Q: What does r2SCAN give for TiTa7 in P4/mmm (on the lattice of TiMo7)?
A: The mean nearest-neighbor separation is 2.724 angstrom and the average nearest-neighbor distance at the 8-coordinate Ta site is 2.727 angstrom.

Task: estimate the r2SCAN result for Cs2LiAuF6 in I4/mmm (+6.75% shear strain between [110] and [001]).
Answer: mean nearest-neighbor separation 2.122 angstrom, d_min(Au–first shell) 1.940 angstrom and maximum distance from Au to its first-shell neighbors 1.940 angstrom

Task: estimate the r2SCAN result for CuPN₂ in I4̄2d (ε = -3.6% along [001], all other strain components zero).
Answer: mean nearest-neighbor separation 1.742 angstrom, d_min(Cu–first shell) 2.073 angstrom and maximum distance from Cu to its first-shell neighbors 2.073 angstrom

Q: What does r2SCAN give for In₃Ga₃P₄Sb₂ in P3m1 (under +4.5% shear between [112̄0] and [11̄00])?
A: The mean nearest-neighbor separation is 2.487 angstrom, the d_min(Ga–first shell) is 2.356 angstrom and the maximum distance from Ga to its first-shell neighbors is 2.654 angstrom.

Task: estimate the r2SCAN result for In₂SbSe in P4/mmm (cell parameters taken from In₂SbTe).
Answer: mean nearest-neighbor separation 3.063 angstrom and average nearest-neighbor distance at the 6-coordinate Se site 3.073 angstrom

Task: estimate the r2SCAN result for GaInAsSb in P3m1 ((112̄0) plane strained biaxially by +1.5%, remaining dimensions unchanged).
Answer: mean nearest-neighbor separation 2.626 angstrom, d_min(As–first shell) 2.484 angstrom and maximum distance from As to its first-shell neighbors 2.681 angstrom

Task: estimate the r2SCAN result for KNaTiF₆ in P312 ((101̄0) plane strained biaxially by +3%, remaining dimensions unchanged).
Answer: mean nearest-neighbor separation 2.021 angstrom, d_min(F–first shell) 1.878 angstrom and maximum distance from F to its first-shell neighbors 1.882 angstrom

Q: What does r2SCAN give for MoAuAl in I4mm (on the lattice of NbAuAl)?
A: The mean nearest-neighbor separation is 2.758 angstrom and the average nearest-neighbor distance at the 12-coordinate Mo site is 2.894 angstrom.

Task: estimate the r²SCAN+rVV10 result for galena (PbS) in Fm3̄m (under +4.5% shear between [110] and [001]).
Answer: mean nearest-neighbor separation 2.971 angstrom, d_min(Pb–first shell) 2.971 angstrom and maximum distance from Pb to its first-shell neighbors 2.971 angstrom

Task: estimate the r2SCAN result for SrCuN in P42/mmc (on the lattice of CaCuN).
Answer: mean nearest-neighbor separation 2.059 angstrom and average nearest-neighbor distance at the 4-coordinate Sr site 2.498 angstrom

Q: What does r2SCAN give for InAlPSb in P3m1 (cell parameters taken from InAlAsSb)?
A: The mean nearest-neighbor separation is 2.535 angstrom and the average nearest-neighbor distance at the 4-coordinate P site is 2.584 angstrom.

Q: What does r2SCAN give for MgHfRuAu in F-43m (on the lattice of MgHfRuRh)?
A: The mean nearest-neighbor separation is 2.738 angstrom and the average nearest-neighbor distance at the 8-coordinate Au site is 2.738 angstrom.

Task: estimate the r2SCAN result for TiAg₅ in P4/mmm (cell parameters taken from ZrAg₅).
Answer: mean nearest-neighbor separation 2.929 angstrom and average nearest-neighbor distance at the 12-coordinate Ti site 2.939 angstrom

Q: What does r2SCAN give for NbInSn in Cmcm (cell parameters taken from ZrInSn)?
A: The mean nearest-neighbor separation is 2.980 angstrom and the average nearest-neighbor distance at the 12-coordinate Nb site is 3.223 angstrom.

Q: What does r2SCAN give for Tl3VO4 in Imm2 (+1.5% uniaxial strain along [100], other dimensions held)?
A: The mean nearest-neighbor separation is 2.015 angstrom, the d_min(V–first shell) is 1.706 angstrom and the maximum distance from V to its first-shell neighbors is 1.734 angstrom.

Task: estimate the r2SCAN result for TiAgAl in P6₃/mmc (cell parameters taken from TiPdAl).
Answer: mean nearest-neighbor separation 2.600 angstrom and average nearest-neighbor distance at the 11-coordinate Ag site 2.763 angstrom

Task: estimate the r2SCAN result for V₆AlZn in Amm2 (cell parameters taken from V₆AlSn).
Answer: mean nearest-neighbor separation 2.589 angstrom and average nearest-neighbor distance at the 12-coordinate Zn site 2.770 angstrom

Task: estimate the HSE06 result for Mg₂ZnPb₃Se₃Te₃ in Cm (cell parameters taken from Mg₂ZnCd₃Se₃Te₃).
Answer: mean nearest-neighbor separation 2.805 angstrom and average nearest-neighbor distance at the 4-coordinate Pb site 3.135 angstrom

Task: estimate the r2SCAN result for In₃BPSb₃ in R3m (cell parameters taken from In₃BAsSb₃).
Answer: mean nearest-neighbor separation 2.555 angstrom and average nearest-neighbor distance at the 4-coordinate P site 2.614 angstrom

Q: What does r2SCAN give for In₃NAsSb in P3m1 (ε = +1% along [11̄00], all other strain components zero)?
A: The mean nearest-neighbor separation is 2.450 angstrom, the d_min(In–first shell) is 2.164 angstrom and the maximum distance from In to its first-shell neighbors is 2.746 angstrom.

Q: What does r2SCAN give for HfTi₂Mo in Immm (cell parameters taken from HfTi₂Cr)?
A: The mean nearest-neighbor separation is 2.639 angstrom and the average nearest-neighbor distance at the 8-coordinate Mo site is 2.695 angstrom.

Task: estimate the r2SCAN result for Cs₂SrCd₂S₄ in C2/m (cell parameters taken from Cs₂SrZn₂S₄).
Answer: mean nearest-neighbor separation 2.751 angstrom and average nearest-neighbor distance at the 4-coordinate Cd site 2.556 angstrom

Task: estimate the r2SCAN result for Bi2TeO6 in Ccce (on the lattice of Bi2SeO6).
Answer: mean nearest-neighbor separation 2.030 angstrom and average nearest-neighbor distance at the 4-coordinate Te site 1.823 angstrom

Q: What does r2SCAN give for InGaPAs in Pmm2 (ε = -3.6% along [001], all other strain components zero)?
A: The mean nearest-neighbor separation is 2.428 angstrom, the d_min(Ga–first shell) is 2.381 angstrom and the maximum distance from Ga to its first-shell neighbors is 2.436 angstrom.

Q: What does r2SCAN give for ordered InAs₀.₈Sb₀.₂ in I4̄ (under +1.2% shear between [001] and [110])?
A: The mean nearest-neighbor separation is 2.663 angstrom, the d_min(Sb–first shell) is 2.804 angstrom and the maximum distance from Sb to its first-shell neighbors is 2.814 angstrom.

Task: estimate the r²SCAN+D3(BJ) result for gray As (ε = -3% along [112̄0], all other strain components zero).
Answer: mean nearest-neighbor separation 2.483 angstrom, d_min(As–first shell) 2.483 angstrom and maximum distance from As to its first-shell neighbors 2.514 angstrom

Q: What does r2SCAN give for face-centered tetragonal In (ε = +2% along [001], all other strain components zero)?
A: The mean nearest-neighbor separation is 3.291 angstrom, the d_min(In–first shell) is 3.291 angstrom and the maximum distance from In to its first-shell neighbors is 3.392 angstrom.

Q: What does r2SCAN give for SnGeSi in C2/m (-2.4% biaxial strain in the (100) plane, other dimensions held)?
A: The mean nearest-neighbor separation is 2.441 angstrom, the d_min(Sn–first shell) is 2.572 angstrom and the maximum distance from Sn to its first-shell neighbors is 2.784 angstrom.

Q: What does r2SCAN give for ε-CoSi (ε = +2.4% along [110], all other strain components zero)?
A: The mean nearest-neighbor separation is 2.304 angstrom, the d_min(Si–first shell) is 2.293 angstrom and the maximum distance from Si to its first-shell neighbors is 2.774 angstrom.

Task: estimate the r2SCAN result for RbSnInBr₄Cl₂ in C2 ((001) plane strained biaxially by -2.4%, remaining dimensions unchanged).
Answer: mean nearest-neighbor separation 2.706 angstrom, d_min(Rb–first shell) 3.194 angstrom and maximum distance from Rb to its first-shell neighbors 3.412 angstrom

Q: What does r2SCAN give for InAlS₃ in R3c (ε = -4.5% along [0001], all other strain components zero)?
A: The mean nearest-neighbor separation is 2.396 angstrom, the d_min(Al–first shell) is 2.368 angstrom and the maximum distance from Al to its first-shell neighbors is 2.454 angstrom.

Task: estimate the r2SCAN result for CaGe2Zn2 in I4/mmm (on the lattice of CaCu2Zn2).
Answer: mean nearest-neighbor separation 2.570 angstrom and average nearest-neighbor distance at the 5-coordinate Ge site 2.452 angstrom